Computed values

| crystal | theory | remark | shortest bond from adsorbate W to surface W [Å] | shortest bond from adsorbate Cl to surface W [Å] | shortest bond from adsorbate H to surface W [Å] | longest W-Cl bond length within the adsorbate [Å] | W-H bond length within the adsorbate [Å] |
|---|---|---|---|---|---|---|---|
| WHCl4 on W(110) | rev-vdW-DF2 | some starts fell apart, so it may be short-lived | 2.57 | 2.43 | 1.87 | 2.52 | 1.84 |